{"compound": "CeLi2PaTe4", "space_group": "P2/m, No. 10", "method": "r²SCAN+rVV10", "Te 5s orbital occupancy per atom": 1.7, "DOS-weighted average of E − E_F over occupied Te 5s states [eV]": -11.59, "Te 5p orbital occupancy per atom": 4.6, "DOS-weighted average of E − E_F over occupied Te 5p states [eV]": -3.23}
{"compound": "BaCu(SeO3)2", "space_group": "P21/c", "method": "r²SCAN+U", "O 2p orbital occupancy per atom": 5.0, "DOS-weighted average of E − E_VBM over occupied O 2p states [eV]": -2.94}
{"compound": "Na3UGe2Te6", "space_group": "C2/m", "method": "r²SCAN+rVV10", "U 6d orbital occupancy per atom": 2.7, "U 5f orbital occupancy per atom": 2.9, "DOS-weighted average of E − E_VBM over occupied U 5f states [eV]": -0.86, "Ge 4s orbital occupancy per atom": 1.9, "DOS-weighted average of E − E_VBM over occupied Ge 4s states [eV]": -6.68, "Ge 4p orbital occupancy per atom": 2.0}
{"compound": "Ba2PdCmO6", "space_group": "Fm-3m, No. 225", "method": "DFT (r2SCAN)", "Ba 5p orbital occupancy per atom": 5.9, "DOS-weighted average of E − E_F over occupied Ba 5p states [eV]": -11.25, "Pd 4d orbital occupancy per atom": 7.9, "DOS-weighted average of E − E_F over occupied Pd 4d states [eV]": -3.75, "Cm 6d PDOS per atom integrated over occupied states": 1.6, "occupied Cm 6d band center relative to the Fermi level [eV]": -3.34}